First-principles data

trigonal INaO<sub>6</sub>Ti (space group #163) by r2SCAN shifted to the HSE06 gap -> threshold energy for direct absorption of 1 per micrometer 4.32 eV, theoretical excess of the optical onset over the energy gap 0.45 eV, threshold energy for direct absorption of 10 per micrometer 4.89 eV, direct contribution to the absorption coefficient at 589 nm 0.00 per μm, ideal solar cell efficiency for a 0.5 μm thick absorber with direct absorption only 0.0 %
SrAg2GaAl (space group Imm2) by DFT (r2SCAN) -> EFG tensor eigenvalue V<sub>zz</sub> for Sr -2.20 ×10²¹ V/m², Sr quadrupolar asymmetry parameter η<sub>Q</sub> 0.14, absolute value of the nuclear quadrupole coupling constant of strontium 16.2 MHz, maximum strontium nuclear quadrupole resonance (NQR) frequency 2.70 MHz, EFG tensor eigenvalue V<sub>zz</sub> for Ga -3.26 ×10²¹ V/m², Ga quadrupolar asymmetry parameter η<sub>Q</sub> 0.22
rhombohedral Au<sub>2</sub>Ba<sub>3</sub> (space group #167) by DFT (r2SCAN) -> single-crystal elastic constant C11 30.1 GPa, single-crystal elastic constant C12 14.2 GPa, single-crystal elastic constant C13 17.0 GPa, single-crystal elastic constant C33 33.4 GPa, single-crystal elastic constant C44 10.9 GPa, single-crystal elastic constant C14 -1.4 GPa
PrHoSe3 (space group Cmcm) by r2SCAN+rVV10 -> formation energy -2.2 eV per atom